DFT results

[RS-DDH] Bi₂O₂S (Pnnm, No. 58), [001] axis strained uniaxially by +0.5%: calculated smallest valence-to-conduction band gap at the same k-point = 1.960 eV
[HSE06] Ge₄P₄Ru (P1, No. 1), (001) in-plane biaxial strain of -3%: calculated smallest valence-to-conduction band gap at the same k-point = 1.952 eV, ΔE vs. the undeformed cell = 25.32 meV atom⁻¹, mean in-plane normal stress in the tension-positive convention = -7.781 GPa
[mBJ] Be₂Hg₄Se₅Te (Cm, No. 8): calculated smallest valence-to-conduction band gap at the same k-point = 1.062 eV
[DD-RSH-CAM] CsF₆I (R3̄, No. 148): calculated smallest valence-to-conduction band gap at the same k-point = 7.852 eV